gallium-doped Ge–50% Si alloy grown at 900 °C with a dopant concentration of 10^19.5 cm⁻³ was studied in HSE (25% exact exchange in Si, 33% in Ge) defect energies with mass action (remark: an upper limit), where its base-10 logarithm of the compensating charge per cubic centimeter equals 12.
Within our DFT code (r2SCAN), as-grown Ge:Ga (Ga concentration 10^20.28 cm⁻³, growth at 840 °C) (remark: an upper limit) is found to have a base-10 logarithm of the compensating charge per cubic centimeter of 12.
Within VASP (PBEsol), WS₂ doped to 10^20.65 cm⁻³ with tantalum and grown at 1100 °C with the anion chemical potential a fraction 0.8 of the way from the anion-poor to the anion-rich limit (remark: an upper limit) is found to have a base-10 logarithm of the compensating charge per cubic centimeter of 12.
GaSb doped to 10^17.5 cm⁻³ with zinc and grown at 425 °C with the anion chemical potential a fraction 0.7 of the way from the anion-poor to the anion-rich limit was studied in VASP (PBEsol) (remark: an upper limit), where its base-10 logarithm of the compensating charge per cubic centimeter equals 12.
WSe₂ doped to 10^20.7 cm⁻³ with tantalum and grown at 400 °C with the anion chemical potential a fraction 0 of the way from the anion-poor to the anion-rich limit was studied in our DFT code (r2SCAN) (remark: an upper limit), where its base-10 logarithm of the compensating charge per cubic centimeter equals 12.
Within our DFT code (r2SCAN), the 4H polytype of SiC containing 10^17.55 Al dopant atoms/cm³ after growth at 1500 °C with anion share 1 (remark: an upper limit) is found to have a base-10 logarithm of the compensating charge per cubic centimeter of 12.
Within our DFT code (r2SCAN), Cu₂O doped to 10^15.1 cm⁻³ with calcium and grown at 840 °C with the anion chemical potential a fraction 1 of the way from the anion-poor to the anion-rich limit is found to have a base-10 logarithm of the compensating charge per cubic centimeter of 15.84.
Within HSE06 (33% exact exchange in cubic BN) defect energies in mass action, boron-doped diamond (C) with [B] = 10^19.5 cm⁻³ grown at 1700 °C (remark: an upper limit) is found to have a base-10 logarithm of the compensating charge per cubic centimeter of 12.
SnSe doped to 10^18.2 cm⁻³ with sodium and grown at 310 °C with the anion chemical potential a fraction 1 of the way from the anion-poor to the anion-rich limit was studied in VASP (PBEsol with hybrid band edges) (remark: an upper limit), where its base-10 logarithm of the compensating charge per cubic centimeter equals 12.
Within VASP (PBEsol with hybrid band edges), SnS, doped with 10^18.6 cm⁻³ Na, grown at 300 °C with anion share 0.9 (remark: an upper limit) is found to have a base-10 logarithm of the compensating charge per cubic centimeter of 12.